DFT results

Task: estimate the HSE06 with spin–orbit coupling result for p-type conduction in Ba<sub>2</sub>Zn<sub>2</sub>P<sub>2</sub>O in C2/m, No. 12.
Answer: maximum power factor per unit relaxation time (PF/τ) at 300 K 21 ×10¹⁰ W/(m K² s), maximum power factor per unit relaxation time (PF/τ) at 600 K 44 ×10¹⁰ W/(m K² s) and maximum power factor per unit relaxation time (PF/τ) at 900 K 61 ×10¹⁰ W/(m K² s)

Q: What does r2SCAN give for CaGa4O7 in C2/c (at 300 K)?
A: The phononic part of the thermal conductivity is 7.2 W/m·K, the isotopically pure lattice thermal conductivity is 7.3 W/m·K, the lattice thermal conductivity κ<sub>L</sub> for 100 nm grains is 4.8 W/m·K, the lattice thermal diffusivity is 3.2 mm²/s, the C<sub>V</sub>/V is 2.29 MJ/(m³ K) and the heat-capacity-weighted relative anharmonic linewidth (% of phonon frequency) is 1.3.